According to r2SCAN+rVV10//rev-vdW-DF2, the reaction HiPr-amd* → iPr-amd* + H* on Ni/Si-terminated NiSi(010) (axes b < a < c) (HiPr-amd: N,N'-diisopropylacetamidine, iPr-amd: N,N'-diisopropylacetamidinate) (remark: not checked against measurements) has a reaction energy for separately adsorbed reactants and products of -0.47 eV.
At the r2SCAN+rVV10 level, FE Hf0.5Zr0.5O2(111) (Pca2_1) between (111)-oriented rhodium plates with no voltage across them (6 cation planes thick, ordered alloy, fcc Rh strained to fit the film, abrupt single-domain model, polarization counted from cubic fluorite, with 1 O added for each outermost cation at its top interface, polarized away from the top interface) (remark: not checked against measurements) shows a normal component of the electric field within the film (negative if directed against the polarisation) of -4.5 MV/cm.